Si on Ga's site with added H near the interface of Al2O3 on GaN(0001), 3.5 Å into the GaN from interface 1, the Ga face, (0001), of GaN against Al2O3 by DFT-r2SCAN (remark: one site in one model; the passivant doesn't stay bonded at the defect; its depth differs with its charge; not checked against measurements) → E$_b$,H (positive if bound) w.r.t. interstitial H 5.1 Å into GaN at E$_F$ = E$_V$(GaN) 0.18 eV, dissociation energy to interstitial H 5.1 Å inside the GaN, Fermi level at the middle of the GaN band gap 0.18 eV